A B atom (in BClH3N2; bonded to N and Cl, and to N of the surface) of the adsorbed product of the step N-BCl2* + N2H4 → N-BCl(NHNH2)* + HCl (earlier: BCl3 binds at N-H and loses Cl as HCl) on β-Si3N4(0001) surface with 6.0 NH2 and 6.0 NH groups per nm² (surface concentration Γ = 0.67 nm⁻²) was studied in r2SCAN ΔSCF on r2SCAN+rVV10 geometries (remark: not checked against measurements; the product may have lower forms), where its B 1s core-level shift with respect to B bound to 3 Cl atoms in gaseous BCl3 equals -4.82 eV, its initial-state component of the B 1s binding energy shift with respect to B coordinated by 3 Cl atoms in gaseous BCl3 equals -3.80 eV and its final-state contribution to the B 1s core-level shift relative to B bonded to 3 Cl in gas-phase BCl3 equals -1.02 eV.